Computed values

Compound; Symmetry; Theory; Result
GdAgIn; No. 189; GGA-PBEsol; "density ρ 9.180 g/cm³; average nearest-neighbour interatomic distance 2.925 angstrom; lattice parameter along the a axis 7.679 angstrom; unit-cell parameter c 4.038 angstrom; mean Ag-site bond distance (CN = 9) 2.989 angstrom"
YAg₃Al₂; No. 65; r²SCAN; "density ρ 6.811 g/cm³; average nearest-neighbour interatomic distance 2.759 angstrom; lattice parameter along the a axis 5.365 angstrom; unit-cell parameter b 9.511 angstrom; unit-cell parameter c 4.458 angstrom; mean distance between the Ag site and its first-shell neighbors 2.888 angstrom"
Al₂AsBi; No. 122; r²SCAN; "density ρ 5.183 g/cm³; average nearest-neighbour interatomic distance 2.545 angstrom; lattice parameter along the a axis 6.020 angstrom; unit-cell parameter c 11.95 angstrom; mean Al-site bond distance (CN = 4) 2.606 angstrom"
CoPt₂Ni₈; No. 12; GGA-PBEsol; "density ρ 12.22 g/cm³; average nearest-neighbour interatomic distance 2.439 angstrom; lattice parameter along the a axis 12.80 angstrom; unit-cell parameter b 3.582 angstrom; unit-cell parameter c 5.664 angstrom; angle between the a and c axes of the conventional cell 106.1 deg"
CuMg5; P4/mmm; r²SCAN; "density ρ 2.553 g/cm³; average nearest-neighbour interatomic distance 2.929 angstrom; lattice parameter along the a axis 3.197 angstrom; unit-cell parameter c 11.78 angstrom; mean distance between the Mg site and its first-shell neighbors 3.083 angstrom"
Hg3Zn4S5Se2; R3m; r²SCAN; "density ρ 6.077 g/cm³; average nearest-neighbour interatomic distance 2.413 angstrom; lattice parameter along the a axis 3.987 angstrom; unit-cell parameter c 70.36 angstrom; mean Hg-site bond distance (CN = 4) 2.585 angstrom"
RuAuF6; P-31c; r²SCAN; "density ρ 5.889 g/cm³; average nearest-neighbour interatomic distance 1.949 angstrom; lattice parameter along the a axis 5.147 angstrom; unit-cell parameter c 10.13 angstrom; mean Au-site bond distance (CN = 6) 2.381 angstrom"
NbCo₃Ge₂; No. 123; GGA-PBEsol; "density ρ 9.317 g/cm³; average nearest-neighbour interatomic distance 2.459 angstrom; lattice parameter along the a axis 2.822 angstrom; unit-cell parameter c 9.288 angstrom; mean Ge-site bond distance (CN = 8) 2.437 angstrom"